formula	method	remark	result
Cd-for-In substitution in a freestanding monolayer of InSe	r²SCAN+rVV10	-	most stable charge state for E_F at midgap -1 e
Zr on W's site beside O on Se's site in free-standing monolayer 2H-WSe2	r²SCAN+rVV10	-	most stable charge state for E_F at midgap -1 e
Y_Mo point defect in suspended monolayer 2H-MoS2	r²SCAN+rVV10	a further charge may be stable	most stable charge state for E_F at midgap -1 e
interstitial C inside the layer in free-standing monolayer 2H-MoTe2	HSE	-	most stable charge state for E_F at midgap 0.00 e; most positive stable charge state 1 e; most negative stable charge state 0.00 e
In-for-Ga substitution in a freestanding monolayer of GaS	dielectric-dependent range-separated hybrid r²SCAN	-	most stable charge state for E_F at midgap 0.00 e; most positive stable charge state 0.00 e; most negative stable charge state -1 e
O2 on S's site in free-standing monolayer 1T-PtS2	rev-vdW-DF2	-	most stable charge state for E_F at midgap 0.00 e
a vacancy of W beside an adatom of H in free-standing monolayer 2H-WS2	rev-vdW-DF2	-	most stable charge state for E_F at midgap 0.00 e
W on B's site in free-standing monolayer h-BN	rev-vdW-DF2	-	most stable charge state for E_F at midgap 0.00 e
sulfur-doped penta-PdS2 monolayer, sulfur on the palladium site, free-standing	dielectric-dependent range-separated hybrid r²SCAN	a charge is only barely stable	most stable charge state for E_F at midgap 0.00 e; most positive stable charge state 1 e; most negative stable charge state -1 e
a vacancy of Te in free-standing monolayer 2H-WTe2	dielectric-dependent range-separated hybrid r²SCAN	-	most stable charge state for E_F at midgap 0.00 e; most positive stable charge state 0.00 e; most negative stable charge state -1 e
F atom adsorbed on the surface of a freestanding 1T-ZrS2 monolayer	rev-vdW-DF2	-	most stable charge state for E_F at midgap -1 e
Mo on Hf's site in free-standing monolayer 1T-HfS2	HSE	-	most stable charge state for E_F at midgap -1 e; most positive stable charge state 1 e; most negative stable charge state -1 e
N on O's site in free-standing monolayer SnO	dielectric-dependent range-separated hybrid r²SCAN	-	most stable charge state for E_F at midgap -1 e; most positive stable charge state 1 e; most negative stable charge state -1 e
Sn_Hf point defect in suspended monolayer 1T-HfSe2	r²SCAN+rVV10	-	most stable charge state for E_F at midgap 0.00 e
extra Sb atom on the surface of free-standing pentagonal monolayer PdSe2	r²SCAN+rVV10	-	most stable charge state for E_F at midgap 0.00 e
Bi on Sn's site in free-standing monolayer 1T-SnS2	r²SCAN+rVV10	-	most stable charge state for E_F at midgap 0.00 e
OH-for-Se substitution in a free-standing octahedral (1T) ZrSe2 monolayer	r²SCAN+rVV10	-	most stable charge state for E_F at midgap 1 e
Ni_Pt point defect in suspended monolayer 1T-PtSe2	dielectric-dependent range-separated hybrid r²SCAN	-	most stable charge state for E_F at midgap 0.00 e; most positive stable charge state 0.00 e; most negative stable charge state -1 e
Si on an outer site of N in free-standing monolayer WSi2N4	HSE	-	most stable charge state for E_F at midgap -1 e; most positive stable charge state 0.00 e; most negative stable charge state -1 e
W_Mo point defect in suspended monolayer 2H-MoSe2	r²SCAN+rVV10	-	most stable charge state for E_F at midgap 0.00 e
a vacancy of Se beside a vacancy of Se across the layer in free-standing monolayer GeSe (puckered)	r²SCAN+rVV10	-	most stable charge state for E_F at midgap 0.00 e
adatom of H on the S face on free-standing monolayer WSSe (Janus 2H)	HSE	-	most stable charge state for E_F at midgap 1 e; most positive stable charge state 1 e; most negative stable charge state -1 e